Simulation summary

chromium tungsten boride (CrWB4) (space group P6/mmm, no. 191) | PBEsol | min. optical phonon freq. at Γ (imag. as negative): -45.62 1/cm
Nb10Cr (space group C2/m) | PBEsol | min. optical phonon freq. at Γ (imag. as negative): 114.6 1/cm
cadmium bromide (CdBr2), 2D sheet, uniaxially strained in-plane by -1%, normal to a shortest lattice vector | PBEsol | min. optical phonon freq. at Γ (imag. as negative): 74.97 1/cm
In4AlN3Sb2 (space group Cm, no. 8) | PET-OMAD-S (machine-learned potential) | min. optical phonon freq. at Γ (imag. as negative): 22.36 1/cm
magnesium cadmium cobalt oxide (Mg2CdCo4O7) (space group R3m, no. 160) | MACE-MPA-0 (machine-learned potential) | min. optical phonon freq. at Γ (imag. as negative): 39.51 1/cm
indium lead magnesium chloride (In2PbMgCl6) (space group R-3, no. 148) | MACE-MPA-0 (machine-learned potential) | min. optical phonon freq. at Γ (imag. as negative): 36.21 1/cm
silver indium tin antimonide (Ag4InSn2Sb) (space group I4/mmm, no. 139) | PBEsol | min. optical phonon freq. at Γ (imag. as negative): -42.68 1/cm
Ti2TaAl3 intermetallic (space group Cmmm, no. 65) | PET-OMat-S (machine-learned potential) | min. optical phonon freq. at Γ (imag. as negative): 176.5 1/cm
strontium platinum oxide (SrPtO3) (space group P63/mmc, no. 194) | PET-MAD-S 1.6 (machine-learned potential) | min. optical phonon freq. at Γ (imag. as negative): -72.20 1/cm
Al7NP3As3 (space group R3m, no. 160) | SevenNet-0 (machine-learned potential) | min. optical phonon freq. at Γ (imag. as negative): 41.99 1/cm
cesium yttrium bismuth sulfide (Cs2YBiS4) (space group P2/m, no. 10) | PBEsol | min. optical phonon freq. at Γ (imag. as negative): 44.53 1/cm | one-third of the trace of the high-frequency dielectric tensor: 6.344 | long-wavelength index of refraction (isotropic average): 2.519
hafnium palladium platinum germanide (Hf2PdPtGe2) (space group Pmc21, no. 26) | MACE-MPA-0 (machine-learned potential) | min. optical phonon freq. at Γ (imag. as negative): 66.84 1/cm
TiMnCo4 intermetallic (space group F-43m, no. 216) | PBEsol | min. optical phonon freq. at Γ (imag. as negative): 134.3 1/cm
Ca4Ni4Pb intermetallic (space group C2/m, no. 12) | MACE-MPA-0 (machine-learned potential) | min. optical phonon freq. at Γ (imag. as negative): 55.68 1/cm
titanium tantalum germanide (TiTa2Ge6) (space group C222, no. 21) | PET-OMat-S (machine-learned potential) | min. optical phonon freq. at Γ (imag. as negative): 85.99 1/cm
Ce2FeNiN (space group P4/mmm) | PBEsol | min. optical phonon freq. at Γ (imag. as negative): -62.92 1/cm